Computed values

With PBEsol ΔSCF on r²SCAN geometries, we obtain for a pair made of substitutional Ga on the Si site and substitutional S on the C site in 4H-SiC (4H polytype, charge +1, on the Si site with 4 C at 1.89 to 1.90 Å and the C site with 4 Si at 1.89 Å, atom: S with 3 Si at 2.15 to 2.17 Å and 1 Ga at 2.27 Å, part of the defect) (remark: such values missed their lab check, which had only other elements) a S 2p core-level shift with respect to S_C in the +2 charge state of -0.72 eV.

With PBEsol ΔSCF on HSE06+D3(BJ) geometries, we obtain for an S atom (bonded to 3 Mo at 2.35 to 2.36 Å; 1.0 Å from the defect's centre; 1.8 Å into the monolayer MoS2 from the interface) at an S vacancy (charge +1; spin moment 1 μB; 1.5 Å into the monolayer MoS2 from the interface) in a stack of amorphous SiO₂/monolayer MoS₂ stack (remark: atoms' shifts narrowly missed their lab check; one small model of the interface; the mean of any spin-split line; includes a wider rearrangement of the stack; atoms move off their sites) a XPS binding-energy shift of S 2p from the same atom's defect-free value of 0.14 eV.

With PBEsol ΔSCF on r²SCAN geometries, we obtain for a pair made of substitutional Hf on the Si site and substitutional S on the O site in quartz (SiO₂) (P3₂21) (charge 0, atom: S with 1 Si at 2.05 Å and 1 Hf at 2.37 Å, part of the defect) (remark: such values missed their lab check, which had only other elements) a S 2p core-level shift with respect to S_O in the 0 charge state of -0.46 eV.

Calculations on S on As's site next to Zn on Ga's site in zinc-blende GaAs (F-43m) (charge 0, atom: S with 3 Ga at 2.44 Å and 1 Zn at 2.50 Å, part of the defect) with PBEsol ΔSCF on r²SCAN geometries (remark: such values missed their lab check, which had only other elements; one k-point can split like atoms by about 0.3 eV) yield a S 2p core-level shift with respect to S_As in the +1 charge state of -0.34 eV.